DFT results

## Cs2HgMnF6 (Fm-3m)
r²SCAN+U results
enthalpy of formation: -2.63 eV atom⁻¹

## rhombohedral HInRb (R3̄m)
HSE06 results
enthalpy of formation: -0.19 eV atom⁻¹

## defect chalcopyrite CdIn2Te4 (I-4)
rev-vdW-DF2 results
enthalpy of formation: -0.33 eV atom⁻¹

## orthorhombic C₂Si₂Y₃ (Imma), non-spin-polarized
PBE results
enthalpy of formation: -0.61 eV atom⁻¹

## CaBe(CO3)F2 (Pm), no spin
r2SCAN results
enthalpy of formation: -2.86 eV atom⁻¹

## Pd3Sb (I4/mcm)
r2SCAN results
enthalpy of formation: -0.36 eV atom⁻¹

## monoclinic C₃K₂O₉Tl₄ (Cm)
r2SCAN results
enthalpy of formation: -1.43 eV atom⁻¹

## rhombohedral Al₂C₃Cr₄V (R3̄m)
r2SCAN results
enthalpy of formation: -0.19 eV atom⁻¹

## cubic BaNaO₆Ta₂ (Fm3̄m)
r2SCAN results
enthalpy of formation: -3.03 eV atom⁻¹

## monoclinic Au₄Pt₁₃Sr₂ (C2/m)
r2SCAN results
enthalpy of formation: -0.34 eV atom⁻¹

## monoclinic KS₃Tl₅ (Cm)
r²SCAN+rVV10 results
enthalpy of formation: -0.57 eV atom⁻¹

## hexagonal HgKP (P6̄m2)
r2SCAN results
enthalpy of formation: -0.38 eV atom⁻¹